We ran PBEsol on r²SCAN geometries on the point defect Sc_{Mo} in tetragonal dimolybdenum nitride (#141) (remark: not checked against measurements; the host's order may not be its lowest; the perfect host can distort, which makes this less sure; may not be converged with the cell's size) and found that its solution energy of Sc relative to bulk Sc and bulk Mo is -2.28 eV. When a nearest-neighbor Mg_{Hf}–C_{O} pair in o-hafnium(IV) oxide (#29) (charge +1, spin 1/2, on the O site with 3 Hf at a mean 2.10 Å, about C1 symmetry, nucleus: Hf with 6 O at 2.10 to 2.26 Å and 1 C at 2.26 Å, 2.26 Å from the atom with the most spin) is calculated with hybrid DFT (HSE06) (remark: the electron may be partly the host's own; the isotropic part lacks core polarization), the A_iso(¹⁷⁷Hf) is -9.04 MHz and the ¹⁷⁷Hf dipolar HFC A_dip (A∥ = A_iso + 2A_dip) is 4.58 MHz. We ran ωB97M-V/C-PCM//B3LYP-D4 on the aqueous cleavage of the Si-C bond of Si(OH)2-CH2 in the ring Si(OH)2CH2(SiH2CH2)2 (a cluster model of SiC or SiCO) by HF2⁻ (3 further explicit waters, etchant at 1 mol/L, associative path) (remark: this method missed its lab check) and found that its Gibbs energy of activation at 25 °C taken as the largest increase from the reactants or any preceding minimum is 150.4 kJ mol⁻¹ and its log10 of the reaction rate per bond in 1/s from the Eyring equation at 25 °C with 1 M etchant is -13.6. When intact adsorbed RuO4 on clean (101) face of TiO2 in the anatase structure (coverage 0.86 per nm²) is calculated with r²SCAN on r²SCAN+rVV10 geometries, the ΔE_vac (adsorbate-covered minus adsorbate-free surface) is -0.38 eV.